{"formula": "alpha-Al2O3", "sg": "R-3c", "case": "La on Al's site next to Zn on Al's site, charge -1", "xc": "DFT (r2SCAN)", "q_Bader(O) averaged over 2 atoms 3.0 Å from the defect center [e]": -1.63, "q_Bader(O) averaged over 2 atoms 3.4 Å from the defect center [e]": -1.59, "O Bader charge (one atom, 3.6 Å from the defect center) [e]": -1.64, "O Bader charge (one atom, 4.0 Å from the defect center) [e]": -1.64, "Al Bader charge (one atom, 4.1 Å from the defect center) [e]": 2.52}
{"formula": "A-type lanthanum oxide", "case": "Zr–H complex (Zr_{La}–H_{i}), charge +1, spin 1/2, about C1 symmetry, nucleus: La with 7 O at 2.33 to 2.94 Å and 1 H at 2.71 Å, 2.71 Å from the atom with the most spin", "xc": "DD-PBE0 on HSE06 geometries", "remark": "this charge is never the stable one", "atomic spin population (Voronoi partitioning) [electrons]": 0.032}